First-principles data

Crystal & Space group & System & Functional & Remark & Result \\
\hline
RuWO$_4$ & P-6m2 & - & vdW-DF2 & - & density of states N(E) averaged over approximately E$_F$ ± 0.2 eV 0.625 states/eV per atom; DOS spin polarization near E$_F$ 19.30 %; maximum atom-resolved spin moment 0.255 μ_B \\
Al$_2$MgCGe & P3m1 & pressurized to 3 GPa & PBEsol & - & density of states N(E) averaged over approximately E$_F$ ± 0.2 eV 0.188 states/eV per atom \\
Ag2CuSn & Pmn21 & -0.8% biaxial strain in the (100) plane & PBEsol & - & density of states N(E) averaged over approximately E$_F$ ± 0.2 eV 0.263 states/eV per atom; ΔE vs. the undeformed cell 0.917 meV atom⁻¹; ⟨σ$_∥$⟩ (tension positive) -1.141 GPa \\
TiS$_2$ & P-3m1 & - & MS2 & doubtful & density of states N(E) averaged over approximately E$_F$ ± 0.2 eV 0.093 states/eV per atom \\